Computed values

With DFT (r2SCAN), we obtain for the (10-11) surface of WC-type NbN (P-6m2) a surface energy of 3.04 J/m².